{"formula": "BaHgIn3", "sg": "No. 119", "xc": "MACE-MPA-0 (machine-learned potential)", "remark": "without LO-TO splitting", "top optical phonon [cm-1]": 143}
{"formula": "AcAgOS", "sg": "No. 129", "case": "in the unit cell of AcAgOSe", "xc": "CAM-B3LYP", "remark": "without LO-TO splitting", "top optical phonon [cm-1]": 444}
{"formula": "SnTe", "sg": "No. 62", "case": "3 GPa", "xc": "rVV10", "remark": "without LO-TO splitting", "top optical phonon [cm-1]": 136}
{"formula": "BaPbSe2", "sg": "No. 123", "xc": "r2SCAN meta-GGA", "remark": "without LO-TO splitting", "top optical phonon [cm-1]": 154}
{"formula": "W2GaC", "sg": "P63/mmc", "case": "at 6 GPa", "xc": "HSE06 hybrid DFT", "remark": "without LO-TO splitting", "top optical phonon [cm-1]": 683}
{"formula": "AgAu", "sg": "No. 187", "xc": "PET-OMAD-S (machine-learned potential)", "remark": "without LO-TO splitting", "top optical phonon [cm-1]": 163}
{"formula": "TaTiZn2", "sg": "No. 123", "xc": "HSE06 hybrid DFT", "remark": "without LO-TO splitting", "top optical phonon [cm-1]": 255}
{"formula": "L12 Au3Cu", "case": "-3% [111] uniaxial strain", "xc": "EAM (force field)", "remark": "without LO-TO splitting", "top optical phonon [cm-1]": 187}
{"formula": "Al3C4Nb3Si2", "sg": "No. 164", "xc": "DFT (PBEsol)", "remark": "without LO-TO splitting", "top optical phonon [cm-1]": 696}
{"formula": "Ge2MoNb", "sg": "No. 156", "xc": "PET-OMat-S (machine-learned potential)", "remark": "without LO-TO splitting", "top optical phonon [cm-1]": 313}
{"formula": "Al8NiPt3", "sg": "No. 221", "xc": "PET-OMat-S (machine-learned potential)", "remark": "without LO-TO splitting", "top optical phonon [cm-1]": 323}
{"formula": "AuCu2In2Sb", "sg": "No. 166", "xc": "DFT (PBEsol)", "remark": "without LO-TO splitting", "top optical phonon [cm-1]": 152}
{"formula": "MgTlO6I", "sg": "P312", "case": "at 8 GPa", "xc": "DFT-LDA", "remark": "without LO-TO splitting", "top optical phonon [cm-1]": 738}
{"formula": "AsCd2ClI2Mg", "sg": "No. 6", "xc": "HSE06 hybrid DFT", "remark": "without LO-TO splitting", "top optical phonon [cm-1]": 301}
{"formula": "AuLaO2", "sg": "R-3m", "case": "on the lattice of AgLaO2", "xc": "WC", "remark": "without LO-TO splitting", "top optical phonon [cm-1]": 606}
{"formula": "AgSnGaF6", "sg": "P3", "xc": "r2SCAN meta-GGA", "remark": "without LO-TO splitting", "top optical phonon [cm-1]": 529}
{"formula": "CaTl2I4", "sg": "C2/m", "case": "at 2 GPa", "xc": "r2SCAN meta-GGA", "remark": "without LO-TO splitting", "top optical phonon [cm-1]": 195}
{"formula": "Al2InP3", "sg": "No. 182", "case": "-1.2% (10-10) biaxial strain", "xc": "GFN1-xTB (tight binding)", "remark": "without LO-TO splitting", "top optical phonon [cm-1]": 309}
{"formula": "Na2Se4SiZn", "sg": "No. 121", "xc": "MACE-MPA-0 (machine-learned potential)", "remark": "without LO-TO splitting", "top optical phonon [cm-1]": 401}
{"formula": "B19 PtTi", "case": "under +3.38% shear between [100] and [010]", "xc": "DFT (PBEsol)", "remark": "without LO-TO splitting", "top optical phonon [cm-1]": 259}
{"formula": "CdGaAsS", "sg": "R3m", "xc": "DFT-LDA", "remark": "without LO-TO splitting", "top optical phonon [cm-1]": 323}
{"formula": "NbSi6V2", "sg": "No. 21", "xc": "DFT (PBEsol)", "remark": "without LO-TO splitting", "top optical phonon [cm-1]": 434}
{"formula": "Ca2YS3", "sg": "P-3m1", "case": "+3% uniaxial strain along [0001]", "xc": "HSE06 hybrid DFT", "remark": "without LO-TO splitting", "top optical phonon [cm-1]": 305}
{"formula": "F2IK", "sg": "No. 194", "case": "biaxially strained by +3% in the (10-10) plane, cell otherwise fixed", "xc": "DFT (PBEsol)", "remark": "without LO-TO splitting", "top optical phonon [cm-1]": 456}
{"formula": "O6Sc2SnSr", "sg": "No. 146", "case": "in the unit cell of Sc2CaSnO6", "xc": "DFT (PBEsol)", "remark": "without LO-TO splitting", "top optical phonon [cm-1]": 703}
{"formula": "AlCCl4CuO", "sg": "No. 2", "case": "-0.5% [100] uniaxial strain", "xc": "r2SCAN+D3(BJ)", "remark": "without LO-TO splitting", "top optical phonon [cm-1]": 2166}
{"formula": "GeSe2", "sg": "No. 122", "case": "+3% (110) biaxial strain", "xc": "r2SCAN meta-GGA", "remark": "without LO-TO splitting", "top optical phonon [cm-1]": 290}
{"formula": "NiSnSb", "sg": "Pmn21", "xc": "DFT (PBEsol)", "remark": "without LO-TO splitting", "top optical phonon [cm-1]": 245}
{"formula": "HgPb6Se3Te4", "sg": "No. 160", "xc": "r2SCAN meta-GGA", "remark": "without LO-TO splitting", "top optical phonon [cm-1]": 159}
{"formula": "IrNiW2", "sg": "No. 25", "xc": "DFT-LDA", "remark": "without LO-TO splitting", "top optical phonon [cm-1]": 231}
{"formula": "KLiO", "sg": "No. 64", "case": "under +2.25% shear between [100] and [010]", "xc": "DFT (PBEsol)", "remark": "without LO-TO splitting", "top optical phonon [cm-1]": 672}
{"formula": "MoNbW8", "sg": "No. 2", "case": "-4.5% (001) biaxial strain", "xc": "r2SCAN meta-GGA", "remark": "without LO-TO splitting", "top optical phonon [cm-1]": 296}